Simulation summary

## tetragonal RaTe₃ (P4̄2₁m)
PBEsol's harmonic phonons results
zero-point renormalization of the band gap at fixed lattice parameters: -47 meV
vibrational correction to E_g at 300 K and fixed lattice constants: -168 meV